Ba5(PO4)3Br (#176) | r²SCAN shifted to the HSE06 gap | ordinary refractive index at 589 nm: 1.74 | index of refraction for c-polarized light (589 nm): 1.75
KSn(C2O4)F (#14) | r²SCAN+rVV10 shifted to the HSE06 gap | n (λ = 589 nm, E nearly ⊥ bc): 1.62 | 589 nm refractive index for polarization 7° off the c-axis: 1.79 | refractive index n along [010] at λ = 589 nm: 1.99
CoFeV4O12 (#1) | r²SCAN+U shifted to the HSE06 gap | 589 nm refractive index for polarization 30° off the c-axis: 2.14 | refractive index at 589 nm for light polarized at 35° to a: 2.20 | RI at 589 nm (vibration direction 38° from b): 2.33
C26H18Br2N2Ni (#2) | r²SCAN+rVV10 shifted to the HSE06 gap | refractive index at 589 nm for light polarized at 36° to a: 1.73 | RI at 589 nm (vibration direction 7° from b): 1.91 | refractive index (589 nm, nearly ⊥ ab plane): 2.08
AlCrO2Cl2 (#25) | r²SCAN+U+rVV10 shifted to the HSE06 gap | refractive index along the a axis at 589 nm: 1.97 | refractive index n along [010] at λ = 589 nm: 1.88 | index of refraction for c-polarized light (589 nm): 1.91
Ba3InP3 (#64) | r²SCAN+rVV10 shifted to the HSE06 gap | refractive index along the a axis at 589 nm: 3.52 | refractive index n along [010] at λ = 589 nm: 3.29 | index of refraction for c-polarized light (589 nm): 3.30
Ru2O2F3 (#15) | r²SCAN shifted to the HSE06 gap | 589 nm refractive index for polarization 34° off the c-axis: 2.78 | refractive index n along [010] at λ = 589 nm: 2.77 | refractive index at 589 nm for light polarized at 50° to a: 3.08
K2LaNpS4 (#10) | r²SCAN+rVV10 shifted to the HSE06 gap | refractive index at 589 nm normal to the ab plane: 2.18 | refractive index n along [010] at λ = 589 nm: 2.45 | refractive index along the a axis at 589 nm: 2.65
ordered Ba0.5Sr0.5Ni2V2O8 (#120) | r²SCAN+U shifted to the HSE06 gap | ordinary refractive index at 589 nm: 2.20 | index of refraction for c-polarized light (589 nm): 2.16
C3H5N3O2 (#33) | r²SCAN+rVV10 shifted to the HSE06 gap | refractive index along the a axis at 589 nm: 1.76 | refractive index n along [010] at λ = 589 nm: 1.70 | index of refraction for c-polarized light (589 nm): 1.54
ZnFe3O(PO4)3 (#11) | r²SCAN+U shifted to the HSE06 gap | 589 nm refractive index for polarization 29° off the c-axis: 1.86 | refractive index n along [010] at λ = 589 nm: 1.90 | refractive index at 589 nm for light polarized at 41° to a: 1.94
C32H22CuF2N6S4 (#12) | r²SCAN+rVV10 shifted to the HSE06 gap | refractive index at 589 nm for light polarized at 32° to a: 1.66 | 589 nm refractive index for polarization 15° off the c-axis: 2.06 | refractive index n along [010] at λ = 589 nm: 2.16
MgZnNiMnTi4O12 (#1) | r²SCAN+U shifted to the HSE06 gap | n (λ = 589 nm, E ⊥ ac): 2.18 | refractive index at 589 nm for light polarized at 13° to a: 2.33 | 589 nm refractive index for polarization 13° off the c-axis: 2.33
BaSrCdSbP (#36) | r²SCAN+rVV10 shifted to the HSE06 gap | refractive index along the a axis at 589 nm: 3.55 | refractive index n along [010] at λ = 589 nm: 3.55 | index of refraction for c-polarized light (589 nm): 3.75
Rb2MgBr3Cl (Immm) | r²SCAN+rVV10 shifted to the HSE06 gap | refractive index along the a axis at 589 nm: 1.71 | refractive index n along [010] at λ = 589 nm: 1.73 | index of refraction for c-polarized light (589 nm): 1.73
SrV4O10 (#8) | r²SCAN+U shifted to the HSE06 gap | refractive index n along [010] at λ = 589 nm: 2.26 | refractive index (589 nm, nearly ⊥ ab plane): 2.31 | refractive index at 589 nm for light polarized at 7° to a: 3.32
RbNbCl6 (#148) | r²SCAN+rVV10 shifted to the HSE06 gap | ordinary refractive index at 589 nm: 2.16 | index of refraction for c-polarized light (589 nm): 2.15
KAl2(PO4)2F·4H2O (Pba2) | r²SCAN+rVV10 shifted to the HSE06 gap | refractive index along the a axis at 589 nm: 1.54 | refractive index n along [010] at λ = 589 nm: 1.54 | index of refraction for c-polarized light (589 nm): 1.53; vs experiment: refractive index 1.528 (orthorhombic, at 589 nm, least principal value), refractive index 1.53 (orthorhombic, at 589 nm, middle principal value)
AgAl(SeO3)2 (#33) | r²SCAN shifted to the HSE06 gap | refractive index along the a axis at 589 nm: 1.89 | refractive index n along [010] at λ = 589 nm: 1.97 | index of refraction for c-polarized light (589 nm): 1.96
CuZnCl3 (#12) | r²SCAN+rVV10 shifted to the HSE06 gap | 589 nm refractive index for polarization 28° off the c-axis: 1.82 | refractive index at 589 nm for light polarized at 34° to a: 1.88 | refractive index n along [010] at λ = 589 nm: 1.88
PaI3Cl (#12) | r²SCAN+rVV10 shifted to the HSE06 gap | 589 nm refractive index for polarization 6° off the c-axis: 1.89 | refractive index n along [010] at λ = 589 nm: 1.95 | n (λ = 589 nm, E nearly ⊥ bc): 2.15
Rb2UBr4F2 (C2/m) | r²SCAN+U shifted to the HSE06 gap | 589 nm refractive index for polarization 46° off the c-axis: 1.64 | refractive index at 589 nm for light polarized at 36° to a: 1.74 | refractive index n along [010] at λ = 589 nm: 1.76
LiMn(SO4)(OH) (P21/c) | r²SCAN+U shifted to the HSE06 gap | 589 nm refractive index for polarization 15° off the c-axis: 1.63 | refractive index n along [010] at λ = 589 nm: 1.65 | refractive index at 589 nm for light polarized at 35° to a: 1.65
K3Tl3MnBr8 (#166) | r²SCAN+U+rVV10 shifted to the HSE06 gap | ordinary refractive index at 589 nm: 1.88 | index of refraction for c-polarized light (589 nm): 1.94